DFT results

Q: What does MACE-MPA-0 (machine-learned potential) give for NbVCN in No. 12?
A: The atomic volume is 10.2 A^3/atom.

Task: estimate the PET-OMat-S (machine-learned potential) result for Al2NiIr2MnZr2 in No. 115.
Answer: lowest q = 0 optical phonon frequency ν_opt (minus sign if imaginary) 93.67 1/cm

Task: estimate the r2SCAN result for Ca2Zn2GeSn in No. 187.
Answer: calculated band gap 0.00 eV

Q: What does r2SCAN give for Pb2H3Br in No. 164?
A: The atomic volume is 17.9 A^3/atom.